Calculated properties

formula & space group & system & theory & remark & result \\
\hline
gas-phase abstraction Rh(CH3NC(CH3)NCH3)(CO)$_2$ + Br → Rh(CH$_3$NC(CH$_3$)NCH$_2$)(CO)$_2$ + HBr & - & Me-amd: N,N'-dimethylacetamidinate & PW6B95-D3(BJ) on a saddle from the learned potential OrbMol-v2 & not checked against measurements; DFT didn't confirm this saddle & electronic energy of the doublet transition state relative to the separated reactants -43.8 kJ mol⁻¹ \\
GaAs & F-43m & Si on As's site at the As core of the perfect 60° dislocation, Burgers vector 1/2⟨110⟩, line along ⟨110⟩, glide plane (111), core structure: glide set, with a 5/7 ring and a single period, one defect per 16.0 Å of line & HSE06 on r2SCAN geometries & the same calculation in r2SCAN missed its lab check in Si; includes the potential of a charged line, which depends on the cell & binding energy to the dislocation (positive = attractive) at a Fermi level 0.17 eV above the VBM 1.84 eV; binding energy to the dislocation (positive = attractive) at a Fermi level 1.08 eV above the VBM 0.28 eV \\